Calculated properties

reduced-density amorphous InGaZnO4 (ρ = 4.75 g cm⁻³), O atom (neighbours Ga at 1.85 Å (which has 4 O), Ga at 1.85 Å (4 O), Zn at 2.01 Å (3 O); 2.92 Å from the defect) at interstitial H (charge -1; as H on metal; nearest metals Zn at 1.7 Å, In at 2.2 Å, In at 2.2 Å, Ga at 2.9 Å and In at 3.3 Å); LAK ΔSCF on r2SCAN geometries (remark: not checked against measurements; a learned potential made the glass; usually not the lowest form at this charge; includes a lasting rearrangement of the glass; without the cell's charged background, about 0.2 eV higher per unit of positive charge); ΔBE(O 1s) relative to the O mean in the defect-free film: -0.09 eV
dried amorphous SiO2 surface with strained, exposed Si and a free OH density of 1.4 nm⁻², O atom (in C5H9O2; bonded to C; accepting an H bond from O) of reacted tBuCOOH (split into C5H9O2 (on Si) and H (on O)), surface concentration Γ = 0.69 nm⁻²; HSE06 ΔSCF on r2SCAN+rVV10 geometries (remark: not checked against measurements; one small patch, and a learned potential made the glass; the surface is metastable, as it has a lower form; other products may be lower); core-level O 1s binding-energy shift (relative to O bonded to C in gaseous tBuCOOH): 0.19 eV